Calculated properties

cubic Y2O3 (Ia-3), Si on Y's site next to Zr on Y's site, charge -2, on the Y site with 6 O at 2.25 to 2.33 Å and the Y site with 6 O at 2.28 Å, atom: Si with 2 O at 1.77 to 1.81 Å, part of the defect | r2SCAN meta-GGA | Bader charge of Si (ground state): 0.57 e
zinc-blende GaP (F-43m), Zn on Ga's site next to Zn on Ga's site, charge -1, spin 1/2, about C2v symmetry, nucleus: P with 4 Ga at 2.35 to 2.37 Å, 3.84 Å from the atom with the most spin, mean of 4 alike | PBEsol on HSE06 geometries (remark: probably depends on the cell's size) | net spin on the atom (in its Voronoi cell): 0.016 electrons